Crystal & Symmetry & Method & Result \\
\hline
magnesium nickel rhodium boride (Mg₂NiRh₅B₂) & P4/mbm, No. 127 & r2SCAN meta-GGA & electronic DOS at the Fermi energy 0.37 per eV per atom \\
potassium lithium silver chloride (KLi₄Ag₃Cl₁₂) & Im-3, No. 204 & HSE06 hybrid DFT & computed band gap E_g 0.00 eV \\